Calculated properties

PBEsol on HSE06 geometries gives an In–Zn defect pair (In_Si–Zn_Si) in c-Si (charge 0, spin 1/2, about Cs symmetry, nucleus: Si with 3 Si at 2.32 to 2.36 Å and 1 In at 2.54 Å, 4.56 Å from the atom with the most spin, mean of 2 alike) (remark: the cell is far too small for this state; the isotropic part lacks core polarization) an isotropic ²⁹Si hyperfine coupling a of -5.91 MHz and an axial ²⁹Si hyperfine coupling b (A∥ = a + 2b) of -5.09 MHz.
r2SCAN on HSE06 geometries gives a F–N defect pair (F_C–N_C) in 4H-SiC (4H polytype, charge -1, spin 1/2, on the hexagonal site of C and the quasi-cubic site of C, about C1 symmetry, nucleus: Si with 3 C at 1.89 to 1.94 Å, 2.97 Å from the atom with the most spin) (remark: the isotropic part lacks core polarization) an isotropic ²⁹Si hyperfine coupling a of -299 MHz and an axial ²⁹Si hyperfine coupling b (A∥ = a + 2b) of -20.1 MHz.